First-principles data

- In2TlGaTe4 (space group I222), -1.2% biaxial strain in the (100) plane: PBEsol V/N 29.2 Å3/atom
- dipotassium telluride (space group Fm3̄m), shear strain of +4.5% between the [001] and [110] directions: PET-MAD-S 1.6+D3(BJ) (machine-learned potential) ΔE vs. the undeformed cell 1.724 meV/atom, τ_shear 0.290 GPa